DFT-r2SCAN run on amorphous InGaZnO4, O atom (neighbours Ga at 1.87 Å (which has 4 O), In at 2.16 Å (5 O), In at 2.21 Å (5 O), In at 2.36 Å (5 O); 2.32 Å from the defect) at interstitial H (charge -1; as H on metal; nearest metals In at 2.1 Å, In at 2.1 Å, Zn at 2.7 Å, Ga at 2.7 Å and In at 2.7 Å) (remark: such values missed their lab check; a learned potential made the glass; usually not the lowest form at this charge) finished: nuclear quadrupole coupling constant C_Q of ¹⁷O = 2.01 MHz, η (EFG) = 0.44
DFT-PBEsol run on otherwise H-terminated Si(001)-2×1, band of the symmetric Si-H stretch of SiH3 bonded to Ge (one mode per cell) at the reacting site after the step SiH3Cl(g) → SiH3* + Cl* (at neighbouring atoms of two dimers in one row (bare Ge and bare Ge)), cell area 2.4 nm² (remark: the product may have lower forms) finished: mean length of the bonds involved in the stretch = 1.499 Å
LAK on r2SCAN geometries run on amorphous In-Ga-Zn oxide (In:Ga:Zn = 1:3:2), O atom (bonded to 1 In, 1 Ga and 1 Zn; 3.63 Å from the defect) at an O vacancy holding one H (charge +1; as H on metal; the missing O was bonded to 3 Ga and 1 Zn; nearest metals Ga at 1.8 Å, Ga at 2.2 Å, Ga at 2.3 Å, Zn at 2.3 Å and Ga at 2.9 Å) (remark: such values missed their lab check; a learned potential made the glass) finished: nuclear quadrupole coupling constant C_Q of ¹⁷O = 3.03 MHz
r2SCAN on HSE06 geometries run on m-ZrO2, point defect Ge_{Zr}, charge -1, spin 1/2, about C1 symmetry, nucleus: O with 3 Zr at 2.10 to 2.17 Å, 2.57 Å from the atom with the most spin (remark: this charge is never the stable one) finished: ¹⁷O quadrupolar coupling constant CQ = 0.54 MHz, ∫(ρ↑ − ρ↓) dV over the atom's Voronoi cell = 0.072 electrons
DFT-HSE06 run on La2Ir7 [R-3m], r2SCAN structure finished: resistivity–mean free path product for transport along a, constant-λ approximation = 14.0 ×10⁻¹⁶ Ω m², resistivity–mean free path product for transport along c, constant-λ approximation = 26.3 ×10⁻¹⁶ Ω m², resistivity × mean free path (constant MFP, based on direction-averaged conductivity) = 16.6 ×10⁻¹⁶ Ω m²
RPBE//rev-vdW-DF2 run on reaction Ru(PhEt)* → Ru(cyclo[C(CHCH3)CHCHCHCHCH])* + H* on Ru(10-11), PhEt: ethylbenzene (remark: this method puts whole depositions too far uphill) finished: surface reaction energy ΔE, each adsorbate in its own cell = -0.03 eV
RPBE on r2SCAN geometries run on Hf [P63/mmc, no. 194], 1/3[-1-123](11-22) slip (remark: not checked against measurements) finished: unstable stacking energy, atoms relaxed only perpendicular to the fault plane = 1174 mJ/m²
PBEsol + defect scattering theory run on platinum silicide PtSi [Pnma, no. 62], point defect F_{i} (remark: not checked against measurements; the crystal distorts easily, so it may depend on the cell; a host atom left its site as it relaxed) finished: direction-averaged residual resistivity per atomic percent in the dilute limit = 28.9 μΩ cm per at.%, specific residual resistivity along the a axis (dilute limit) = 25.1 μΩ cm per at.%, specific residual resistivity along the b axis (dilute limit) = 27.4 μΩ cm per at.%, c-axis residual resistivity per atomic percent in the dilute limit = 34.2 μΩ cm per at.%
rev-vdW-DF2 run on subsurface interstitial C under the Mo(110) surface, 1.8 C atoms/nm², most stable site 2.15 to 4.3 Å deep finished: maximum relaxation distance of any host atom = 0.52 Å, lattice distortion energy of the host = 1.59 eV
PBEsol on r2SCAN geometries run on Rh [Fm-3m, no. 225], substitutional Hf solute on the Rh site at a coherent (111) twin boundary (remark: not checked against measurements) finished: segregation energy at the site closest to the fault plane (negative = bound) = -0.047 eV, E_seg at the most stable site near the fault, negative for binding = -0.123 eV
transition-state theory on optB88-vdW//r2SCAN+rVV10 run on amorphous TiO2 with 4.1 OH per 100 Å² of surface, MoCl5 adsorbed on a full inhibitor layer of ethanol (bound by EtOH + OH* → C2H5O* + H2O; 4.1 per nm²), less one molecule per cell,, 1.46 nm² supercell (remark: not checked against measurements; one patch of a glass that a learned potential made; with estimated vibrations) finished: kB T² d ln k_des/dT for molecular desorption at 400 °C = 1.43 eV, decadic logarithm of the molecular desorption rate constant in s⁻¹ at 250 °C = 4.8, decadic logarithm of the molecular desorption rate constant in s⁻¹ at 400 °C = 7.9, decadic logarithm of the molecular desorption rate constant in s⁻¹ at 550 °C = 9.8
optB88-vdW//rev-vdW-DF2 run on formation of SiI2* and iPr-AMD* from SiI2N(C(CH3)(NCH(CH3)2))(CH(CH3)2)* on δ-Ni2Si(100) terminated by nickel (unit cell edges b < a < c), iPr-amd: N,N'-diisopropylacetamidinate (remark: not checked against measurements; a bond is so stretched that an adsorbate may be little more than its pieces) finished: surface reaction energy ΔE, each adsorbate in its own cell = -0.73 eV
r2SCAN-D4//ωB97X-D3(BJ) run on gas-phase negative-ion formation process AsH + e⁻ → H⁻ + As (remark: not checked against measurements) finished: thermochemical reaction threshold ΔE(0 K) = 2.15 eV
DFT-HSE06 run on scandium aluminum nitride ScAl7N8 [Cm, no. 8], point defect Cr_{Sc}, alloy with ordered site occupancies (remark: less sure for a partly filled d or f shell; the host's gap may be too narrow; this method missed its lab check) finished: double donor level (2+/+) above Ev = 0.45 eV, double donor level (2+/+) below Ec = 4.92 eV, donor level (+/0) above Ev = 2.80 eV, donor level (+/0) below Ec = 2.57 eV, acceptor level (0/−) above Ev = 3.83 eV, acceptor level (0/−) below Ec = 1.55 eV
DFT-r2SCAN run on amorphous In-Ga-Zn oxide (In:Ga:Zn = 4:2:3), O atom (bonded to 2 In and 2 Ga; 3.68 Å from the defect) at interstitial H (charge +1; as a hydroxyl; nearest metals Zn at 2.3 Å, In at 2.4 Å, Ga at 2.5 Å, Zn at 2.7 Å and In at 3.0 Å) (remark: such values missed their lab check; a learned potential made the glass; includes a lasting rearrangement of the glass) finished: nuclear quadrupole coupling constant C_Q of ¹⁷O = 3.49 MHz, η (EFG) = 0.89
DFT-r2SCAN run on amorphous In-Ga oxide (In:Ga = 2:1), O atom (bonded to 3 In and 1 Ga; 2.55 Å from the defect) at interstitial H (charge -1; as H on metal; nearest metals In at 1.8 Å, In at 2.2 Å, In at 2.5 Å, In at 3.0 Å and In at 3.2 Å) (remark: such values missed their lab check; a learned potential made the glass; usually not the lowest form at this charge; includes a lasting rearrangement of the glass) finished: nuclear quadrupole coupling constant C_Q of ¹⁷O = -3.39 MHz, η (EFG) = 0.15
transition-state theory on rev-vdW-DF2//r2SCAN+rVV10 run on methylated amorphous SiO2 as a model for SiOCH, with 2.8 Si–CH3 nm⁻² and 1.4 OH nm⁻², reaction O-H* + RuCpEt(CO)2 → O-Ru(C5H5)(CO)2* + C2H6 (RuCpEt(CO)2 = dicarbonyl(cyclopentadienyl)(ethyl)ruthenium), lateral cell area 1.45 nm², under 10 Pa of gas (remark: this method missed its lab check on sticking probabilities; a lower path may exist; one patch of a glass that a learned potential made; the slab may have a lower form; with estimated vibrations) finished: common logarithm of the forward reaction rate coefficient (per second, from the adsorbed state) at 250 °C = -0.9
PBE0-D3(BJ)//ωB97X-D3(BJ) run on gas-phase oxidative addition Rh(C2H4)(acac) + SiH2Cl2 → RhH(SiHCl2)(C2H4)(acac), acac: acetylacetonate (remark: the same calculation in ωB97M-V missed its lab check on transition metals' reaction enthalpies; the bond is only partly broken in the product) finished: enthalpy of reaction at 298 K = -183.7 kJ mol⁻¹
ωB97M-V//PBE0-D3(BJ) in PySCF run on gas-phase reaction Br2 → 2 Br (remark: not checked against measurements) finished: reaction enthalpy at 298 K = 176.3 kJ mol⁻¹
PBE0-D3(BJ) run on gaseous [Sc(OiPr)3]2 finished: magnitude of the dipole moment = 0.55 D, energy of the highest occupied molecular orbital = -7.12 eV, computed HOMO–LUMO gap = 6.50 eV, zero-point vibrational energy (ZPVE) = 1544.8 kJ mol⁻¹, S⦵(298 K) = 976 J/(mol K), calculated harmonic wavenumber of the strongest IR absorption band = 1211 cm⁻¹
r2SCAN+rVV10 with PBEsol's Born charges and ε∞ run on (Sc, F) co-doped anatase TiO2 (1 Sc_Ti + 1 F_O in 8 f.u.), lowest arrangement found, stress-free, space group Cmm2, the ideal anatase cell's axes a ≤ b, single domain at 0 K and fixed strain (remark: this method missed its lab check) finished: avg. static dielectric constant κ = 46.1, static κ along the a axis = 46.5, b-axis static dielectric constant = 68.5, zero-frequency relative permittivity for E ∥ c = 23.5
optB88-vdW//r2SCAN+rVV10 run on pristine (100) surface of TiN, HfCl4 adsorbed on a full inhibitor layer of butylphosphonic acid (bound by BuPO3H2 → PC4H10O3* + ½ H2; 5.6 per nm²), 1.78 nm² supercell (remark: not checked against measurements; its electronic state is in doubt) finished: non-dissociative adsorption energy (negative if bound) = -0.43 eV
B2GP-PLYP-D3(BJ)//ωB97X-D3(BJ) run on gaseous Zr(MeCp)(OMe), name: methoxo(methylcyclopentadienyl)zirconium (remark: not checked against measurements; a ground state's spin is unsure; spin-contaminated) finished: adiabatic electron affinity EA_ad = 0.22 eV, anion VDE = 0.21 eV
optB88-vdW//r2SCAN+rVV10 run on clean copper (111) surface, reaction HfCp(NMe2)3 → C11H22HfN3* + H* (by C-H scission; HfCp(NMe2)3 = (cyclopentadienyl)tris(dimethylamido)hafnium) at a full inhibitor layer of methanesulfonic acid (bound by MeSO3H → CH3SO3* + ½ H2; 5.4 per nm²), less one molecule per cell,, 1.48 nm² supercell (remark: not checked against measurements; the inhibitors move aside, over an unknown barrier; the reference layer relaxed to a lower form) finished: reaction energy from the separated reactants to the adsorbed products = -1.31 eV
RPBE at r2SCAN's lattice run on 4H-SiC [P63mc], C on Si's site next to F on C's site, 4H polytype, charge +3, Cs symmetry, local vibrational mode: the highest of 2 finished: harmonic vibrational frequency = 1026 cm⁻¹
rev-vdW-DF2 run on reaction Ir(MeCp)* + O* → Ir* + cyclo[C(CH3)(O)CHCHCHCH]* on Ir(211) (remark: this method puts whole depositions too far uphill) finished: surface reaction energy ΔE, each adsorbate in its own cell = 0.86 eV
PBEsol on HSE06 geometries run on bixbyite In2O3 [Ia-3, no. 206], point defect Fe_{In}, charge +1, spin 2, on the In site with 6 O at a mean 2.19 Å, about C2 symmetry, nucleus: O with 1 Fe at 1.87 Å and 3 In at 2.29 to 2.39 Å, 1.87 Å from the atom with the most spin, mean of 2 alike finished: isotropic ¹⁷O HFCC = -4.00 MHz, anisotropic ¹⁷O hyperfine coupling constant b (A∥ = a + 2b) = 3.42 MHz, ¹⁷O quadrupolar coupling constant CQ = -4.31 MHz, ∫(ρ↑ − ρ↓) dV over the atom's Voronoi cell = 0.099 electrons
ωB97X-D3(BJ) run on transition state of the gas-phase reaction Al(CH3CH(CH3)O)(CH3)2 + cyclo[OSiH2OSiH2OSiH2OSiH2] → Al(OSiH2OSiH2OSiH2OSiH2OCH(CH3)2)(CH3)2, singlet path, step 2 of 2; second reactant: a molecular model of a siloxane ring of four Si; surface modeled: silica finished: absolute value of the imaginary frequency = 80 cm⁻¹, Hirshfeld charge of the first reactant fragment = 0.09 e
r2SCAN ΔSCF on r2SCAN+rVV10 geometries run on bare Co(0001), C atom (bonded to 2 F and C, and to Co of the surface; one of 2 alike) of intact adsorbed hexafluorobutadiene, coverage 1.19 per nm² (remark: its lab check passed, but had no case like this) finished: C 1s binding energy (referenced to the Fermi level, calibrated to one measured line) = 287.67 eV
ωB97M-V//ωB97X-D3(BJ) run on gas-phase dissociation SiMe3Et → SiMe3 + C2H5 (remark: not checked against measurements) finished: ΔE_diss(0 K) = 3.83 eV
DFT-r2SCAN run on Ir2Si-terminated MnP-type IrSi(101) / 7 atomic planes of Ta-terminated rock-salt TaN(111) / Ir2Si-terminated MnP-type IrSi(101) junction, layers given from bottom to top, coincidence supercell of 4:12:4 surface cells, strain ≤ 3.1%, close-packed directions rotated by 13° then 13° from one crystal to the next, both leads in the same orientation (remark: this method missed its lab check; an idealized interface; a layer is distorted or partly rebuilt; a lower structure may exist) finished: interfacial work of adhesion, TaN to upper IrSi = 5.27 J/m^2
ωB97X-D3(BJ) run on ligand-exchange pathway from WOCl4 + SiH2I2 to WOCl3I + SiH2ClI in the gas phase finished: ΔS‡(298 K, 1 bar) relative to separated reactants on the singlet surface = -181.6 J/(mol K), ZPE contribution to ΔH‡ relative to the separated reactants on the singlet surface = 2.7 kJ mol⁻¹